Calculated properties

iron(IV) fluoride [No. 14] by r2SCAN+U+rVV10 → electron mass within layers 2.6 m_e, electron density of states mass 4.8 m_e, effective density of conduction states at 300 K 2.7e+20 per cm³, distance to the next conduction band of its spin 0.00 eV, hole mass 6.8 m_e, hole mass within layers 4.6 m_e
Sr$_2$Pd$_3$GaSi$_4$ [No. 115] by r2SCAN → mean Bader basin volume (Sr) 17.3 Å³, mean Bader basin volume (Pd) 21.6 Å³, mean Bader basin volume (Ga) 16.9 Å³, mean Bader basin volume (Si) 17.5 Å³
MgGa2Bi [P4/mmm] by r2SCAN → width of hyperbolic range 0.00 eV, mean interband ε2 from 800 to 2500 nm 53
BaZn2Sn2 [I4/mmm] by r2SCAN → energy of formation -0.44 eV per atom
Li$_2$SmErSe$_4$ [No. 10] by r2SCAN → electron density of states mass 0.81 m_e, effective density of conduction states at 300 K 1.8e+19 per cm³, distance to the next conduction band 0.04 eV, hole mass 0.77 m_e, hole density of states mass 2.0 m_e, effective density of valence states at 300 K 7.3e+19 per cm³
La$_3$FeSi$_3$ [No. 12] by r2SCAN → electrons per atom (filled shells, Si 3p) 2.9, band centre from the Fermi level (filled shells, Si 3p) -2.48 eV
MgFeScO$_4$ [No. 74] by HSE06 → sizes of the largest moments within atomic spheres (Fe) 3.89 μB, sizes of the largest moments within atomic spheres (O) 0.15 μB
ordered Hg$_{0.5}$Zn$_{0.5}$Te [No. 8] by HSE06 → calculated least direct gap 0.97 eV, calculated band gap with spin-orbit coupling 0.69 eV, calculated least direct gap with spin-orbit coupling 0.69 eV
marcasite-type nickel diselenide [No. 58] by r2SCAN → electrons per atom (filled shells, Ni 3d) 8.6, band centre from the valence band top (filled shells, Ni 3d) -2.73 eV, electrons per atom (filled shells, Se 4p) 4.4, band centre from the valence band top (filled shells, Se 4p) -4.09 eV
GdMgAg [No. 189] by r2SCAN → plasma frequency 1.97 eV, rms Fermi velocity 2.38 ×10⁵ m/s, resistivity times mean free path 34.6 ×10⁻¹⁶ Ω m², lowest plasma frequency 1.77 eV, highest plasma frequency 2.31 eV, resistivity times mean free path along best axis 26.9 ×10⁻¹⁶ Ω m²
CrPd$_{12}$Pt$_3$ [No. 123] by r2SCAN → energy of formation -0.05 eV per atom
Sc$_6$MgBi$_2$ [No. 189] by r2SCAN → interband ε2 (3 eV) 10, interband ε2 (5 eV) 11
V$_4$Ge$_2$N [No. 55] by r2SCAN → mean Bader charge (V) 0.95 e, mean Bader charge (Ge) -1.01 e, mean Bader charge (N) -1.77 e
Y$_3$RhPd [No. 2] by r2SCAN → energy of formation -0.72 eV per atom
CaB$_2$C$_2$ [No. 127] by r2SCAN → energy of formation -0.41 eV per atom
LaFeAl11 [C2/m] by r2SCAN → nearest neighbours (Fe–Al) 2.57 Å, nearest neighbours (Al–Al) 2.59 Å, nearest neighbours (La–Al) 3.28 Å